compound & space group & system & method & lowest optical phonon at the zone centre (negative if imaginary) [cm⁻¹] & mean lattice thermal conductivity at 300 K [W/(m K)] & lattice thermal conductivity across the c axis at 300 K [W/(m K)] & lattice thermal conductivity along the c axis at 300 K [W/(m K)] & mean lattice thermal conductivity at 300 K with a single isotope of each element [W/(m K)] \\
\hline
AlYN₂ & P3m1, trigonal & (101̄0) biaxial strain, ε = -1.5% & DFT-r2SCAN & 176.9 & 20.09 & 21.46 & 17.37 & 20.10 \\